Computed values

Task: estimate the PBEsol on HSE06 geometries result for Cl on C's site next to N on C's site in 4H-SiC in P63mc (4H polytype, charge +1, spin 1/2, on the hexagonal site of C and the hexagonal site of C, about C1 symmetry, nucleus: Si with 4 C at 1.88 to 1.90 Å and 1 Si at 2.64 Å, 2.64 Å from the atom with the most spin) (remark: the isotropic part lacks core polarization).
Answer: isotropic ²⁹Si hyperfine coupling a -24.3 MHz and axial ²⁹Si hyperfine coupling b (A∥ = a + 2b) -1.47 MHz